Calculated properties

crystal, space group, case, method, remark, result
Pr5Si2O8(SeO3)3F, "P-1, triclinic", S at the F position, r²SCAN with HSE06 band edges, further charges may be stable, unpaired electrons (charge +3) 0.00; unpaired electrons (charge +2) 1; unpaired electrons (charge +1) 0.00; unpaired electrons (charge -1) 0.00
AgCuCdGeSe4, I-4, Ge vacancy, r²SCAN+rVV10 with HSE06 band edges, -, unpaired electrons (charge -1) 3; unpaired electrons (charge -2) 2
Y3AlO6, "Cmc21, orthorhombic", "missing O atom, site 8b at 0.16 0.02 0.27", r²SCAN with HSE06 band edges, -, unpaired electrons (charge +2) 0.00; unpaired electrons (charge +1) 1; unpaired electrons (charge 0) 0.00; unpaired electrons (charge -1) 1
C16H15NO3S2, P-1, "F on O's site, site 2i at 0.31 0.59 0.28", r²SCAN+rVV10 with HSE06 band edges, -, unpaired electrons (charge +1) 0.00; unpaired electrons (charge 0) 1; unpaired electrons (charge -1) 0.00
ZnIn2SnP4, "I-42m, tetragonal", Fe at the Sn position, r²SCAN with HSE06 band edges, -, unpaired electrons (charge 0) 4; unpaired electrons (charge -1) 5; unpaired electrons (charge -2) 4
CsSb(PO4)2, "P-3, trigonal", "F at the O position, site 2d at 1/3 2/3 0.15", r²SCAN with HSE06 band edges, -, unpaired electrons (charge +1) 0.00; unpaired electrons (charge 0) 1; unpaired electrons (charge -1) 0.00
α-quartz-type gallium arsenate, "P3121, trigonal", Ga antisite on the As site, r²SCAN with HSE06 band edges, -, unpaired electrons (charge +3) 1; unpaired electrons (charge +2) 0.00; unpaired electrons (charge +1) 1; unpaired electrons (charge 0) 0.00; unpaired electrons (charge -1) 1; unpaired electrons (charge -2) 0.00
SrSiN2, "P21/c, monoclinic", Li at the Sr position, r²SCAN with HSE06 band edges, further charges may be stable, unpaired electrons (charge 0) 1; unpaired electrons (charge -1) 0.00
Li2W2O7 (lithium ditungstate), "P-1, triclinic", "Cl at the O position, site 2i at 0.08 0.71 0.87", r²SCAN with HSE06 band edges, -, unpaired electrons (charge +1) 0.00; unpaired electrons (charge 0) 1
Pt2SnS6, "C2/m, monoclinic", "F at the S position, site 4i at 0.33 0 0.9", r²SCAN+rVV10 with HSE06 band edges, -, unpaired electrons (charge +1) 0.00; unpaired electrons (charge 0) 1; unpaired electrons (charge -1) 0.00
Mg2HgTe3, "Cc, monoclinic", missing Hg atom, r²SCAN+rVV10 with HSE06 band edges, further charges may be stable, unpaired electrons (charge +2) 0.00; unpaired electrons (charge -1) 1; unpaired electrons (charge -2) 0.00
La6MoO12, "R-3, rhombohedral", Mo antisite on the La site, r²SCAN with HSE06 band edges, further charges may be stable, unpaired electrons (charge +3) 0.00; unpaired electrons (charge +2) 1; unpaired electrons (charge +1) 2
ZnBeTe2, "Pmn21, orthorhombic", interstitial Te, r²SCAN+rVV10 with HSE06 band edges, -, unpaired electrons (charge 0) 0.00; unpaired electrons (charge -1) 1; unpaired electrons (charge -2) 0.00
α-beryllium iodide, -, missing I atom, r²SCAN+rVV10 with HSE06 band edges, -, unpaired electrons (charge +1) 0.00; unpaired electrons (charge 0) 1; unpaired electrons (charge -1) 0.00
alpha-calcium pentafluoroaluminate, -, Mg at the Al position, r²SCAN with HSE06 band edges, further charges may be stable, unpaired electrons (charge 0) 1; unpaired electrons (charge -1) 0.00
Cd5OS4, "I-4m2, tetragonal", interstitial S, r²SCAN with HSE06 band edges, -, unpaired electrons (charge +2) 0.00; unpaired electrons (charge +1) 1; unpaired electrons (charge 0) 0.00
ilmenite-type calcium stannate, -, Al at the Sn position, r²SCAN with HSE06 band edges, -, unpaired electrons (charge +2) 1
MgSn2O5, "Cmcm, orthorhombic", missing Sn atom, r²SCAN with HSE06 band edges, further charges may be stable, unpaired electrons (charge +1) 1; unpaired electrons (charge 0) 0.00; unpaired electrons (charge -1) 1; unpaired electrons (charge -2) 0.00; unpaired electrons (charge -3) 1
ordered In1.5Ga0.5O3, "Ia-3, cubic", missing Ga atom, r²SCAN with HSE06 band edges, further charges may be stable, unpaired electrons (charge +2) 1; unpaired electrons (charge +1) 2; unpaired electrons (charge 0) 1; unpaired electrons (charge -2) 1; unpaired electrons (charge -3) 0.00
Re6Se7I4, "R3c, rhombohedral", "missing I atom, site 6a at 0 0 0.14", r²SCAN+rVV10 with HSE06 band edges, further charges may be stable, unpaired electrons (charge 0) 1; unpaired electrons (charge -1) 0.00
scheelite-type lanthanum arsenate, -, interstitial O, r²SCAN with HSE06 band edges, -, unpaired electrons (charge +2) 2; unpaired electrons (charge +1) 1; unpaired electrons (charge 0) 0.00; unpaired electrons (charge -2) 0.00
2H-SnS2, P-3m1, S vacancy, r²SCAN+rVV10 with HSE06 band edges, further charges may be stable, unpaired electrons (charge +2) 0.00; unpaired electrons (charge +1) 1; unpaired electrons (charge 0) 0.00
PNF2, "Cmc21, orthorhombic", C at the N position, r²SCAN+rVV10 with HSE06 band edges, -, unpaired electrons (charge +1) 0.00; unpaired electrons (charge 0) 1; unpaired electrons (charge -1) 0.00
PbTi3O7, "P21/m, monoclinic", "N at the O position, site 2e at 0.36 0.25 0.48", r²SCAN with HSE06 band edges, -, unpaired electrons (charge +2) 1; unpaired electrons (charge +1) 0.00; unpaired electrons (charge 0) 1; unpaired electrons (charge -1) 0.00